First-principles data

HSE06@PBE predicts that Al₄P₂AsSb in Pmm2 has a theoretical bandgap energy of 1.19 eV.

LDA predicts that FeLa₂NaO₆ in R3̄ has a theoretical bandgap energy of 0.69 eV.

HSE06@PBE gives Zn₂HgCdTe₄ in Cm (under uniaxial strain of +2% in the [010] direction) a theoretical bandgap energy of 1.00 eV.

LDA gives CuAsF₄ in Cmmm (pressurized to 12 GPa) a theoretical bandgap energy of 0.00 eV.

GW (G₀W₀@PBE) predicts that zinc blende boron nitride (biaxial ε∥ = -2.4%, (001) plane) has a theoretical bandgap energy of 5.79 eV. In the lab, unstrained BN (zincblende, F-43m) shows a band gap of 6.36 eV (298 K).

GGA-PBE gives Al₂Sc₃BN₆ in P3m1 a theoretical bandgap energy of 2.70 eV.

GW (G₀W₀@LDA) predicts that B1 calcium sulfide has a theoretical bandgap energy of 4.25 eV. As measured, it has a band gap of 4.4 eV (indirect).

HSE06 gives an atomically thin sheet of GaCuBr₄ a theoretical bandgap energy of 1.74 eV.

GW (G₀W₀@LDA) gives zinc-blende GaAs in F-43m a theoretical bandgap energy of 0.99 eV. In the lab, it shows a band gap of 1.43 eV (sphalerite, at Γ).

vdW-DF-cx gives ordered Hf₀.₅Ti₀.₅C in R3̄m (biaxial ε∥ = -2.25%, (0001) plane) a theoretical bandgap energy of 0.00 eV.

GGA-PBE gives ordered Sc₀.₆Al₀.₄N in R3̄m (+1.5% [112̄0] uniaxial strain, lateral dimensions fixed) a theoretical bandgap energy of 0.49 eV.

GGA-PBEsol predicts that In₂Ag in Fm3̄m has a theoretical bandgap energy of 0.00 eV. Experimentally, In2Ag (C16, I4/mcm) has a band gap of 0 eV (a metal, no gap).